Computed values

HSE run on RbMnP (rubidium manganese phosphide) in #129 finished: calculated bandgap energy = 1.80 eV
HSEsol run on SrY2Se4 (strontium yttrium selenide) in #12 finished: mean atomic volume = 29.9 Å³ per atom
r2SCAN+rVV10 run on BHgO2 in #2 finished: theoretical density = 7.16 g/cm^3, energy relative to the most stable decomposition products = 16 meV/atom
r2SCAN+U run on LiCo2F7 in C2/c finished: formation energy from the elements = -2.35 eV atom⁻¹